DFT results

We ran LDA on CuPt in P4/mmm, tetragonal (remark: doubtful) and found that its density of states within about 0.2 eV of the Fermi level is 0.934 states/eV per atom.
When HfZrO4 in P-4m2 (+3% uniaxial strain along [110], other dimensions held) is calculated with vdW-DF2, the energy relative to the unstrained cell is 13.23 meV/atom and the uniaxial stress, positive in tension is 11.42 GPa.
We ran SCAN on simple cubic bismuth and found that its density of states within about 0.2 eV of the Fermi level is 0.506 states/eV per atom and its mean Fermi velocity is 17.89 10⁵ m/s.
We ran r²SCAN on SnSiO4 in R-3m and found that its formation energy is -2.2 eV/atom.